First-principles data

Crystal & Symmetry & Case & Theory & Remark & Result \\
\hline
diamond cubic Si & Fd-3m & Se on Si's site next to Sn on Si's site, net spin 0 μB at charge +2 and 1 μB at charge +1 & HSE06 & such values missed their lab check & Franck–Condon shift d$_{FC}$ in charge state +2, from the geometry of charge state +1 0.04 eV; HR factor, q = +2, starting at the q = +1 geometry 1.5; effective phonon energy ħΩ in charge state +2, along the +2/+1 configuration coordinate 24 meV; Franck–Condon shift d$_{FC}$ in charge state +1, from the geometry of charge state +2 0.03 eV; HR factor, q = +1, starting at the q = +2 geometry 1.4; effective phonon energy ħΩ in charge state +1, along the +2/+1 configuration coordinate 22 meV \\
aluminium nitride & - & substitutional cobalt impurity at the aluminum site (Co$_{Al}$), net spin 3 μB at charge -1 and 2 μB at charge -2 & HSE06 & such values missed their lab check & Franck–Condon shift d$_{FC}$ in charge state -1, from the geometry of charge state -2 0.68 eV; HR factor, q = -1, starting at the q = -2 geometry 9.4; effective phonon energy ħΩ in charge state -1, along the -1/-2 configuration coordinate 64 meV; Franck–Condon shift d$_{FC}$ in charge state -2, from the geometry of charge state -1 0.62 eV; HR factor, q = -2, starting at the q = -1 geometry 9.2; effective phonon energy ħΩ in charge state -2, along the -1/-2 configuration coordinate 57 meV \\
4H-carborundum & - & antisite silicon on the carbon sublattice adjacent to a carbon-site vacancy (Si$_{C}$–V$_{C}$), on the hexagonal site of C and the quasi-cubic site of C, net spin 1 μB at charge +1 and 0 μB at charge 0, in a metastable form at charge +1 & HISS & such values missed their lab check & Franck–Condon shift d$_{FC}$ in charge state +1, from the geometry of charge state 0 0.67 eV; HR factor, q = +1, starting at the q = 0 geometry 17; effective phonon energy ħΩ in charge state +1, along the +1/0 configuration coordinate 36 meV; Franck–Condon shift d$_{FC}$ in charge state 0, from the geometry of charge state +1 0.66 eV; HR factor, q = 0, starting at the q = +1 geometry 16; effective phonon energy ħΩ in charge state 0, along the +1/0 configuration coordinate 39 meV \\
wurtzite GaN & P63mc & Be on Ga's site next to Zn on Ga's site, net spin 1 μB at charge -1 and 0 μB at charge -2 & DD-r2SCAN & the pair isn't bound at some charges; such values missed their lab check & Franck–Condon shift d$_{FC}$ in charge state -1, from the geometry of charge state -2 0.52 eV; HR factor, q = -1, starting at the q = -2 geometry 15; effective phonon energy ħΩ in charge state -1, along the -1/-2 configuration coordinate 28 meV; Franck–Condon shift d$_{FC}$ in charge state -2, from the geometry of charge state -1 0.85 eV; HR factor, q = -2, starting at the q = -1 geometry 19; effective phonon energy ħΩ in charge state -2, along the -1/-2 configuration coordinate 41 meV \\